Computed values

## Ir in Fm-3m, step along [1-10] on the (110) surface, unreconstructed, one layer high, from the vicinal (3 3 -1) surface with terraces 5.8 Å wide
LDA on rescaled PBEsol geometries results
remark: the same calculation in r2SCAN+rVV10 missed its lab check; not converged with the slab's thickness or the k-mesh; the unreconstructed terrace may be unstable against steps
step energy per repeat unit along the edge: -96 meV
step energy per unit length: -35.3 meV/Å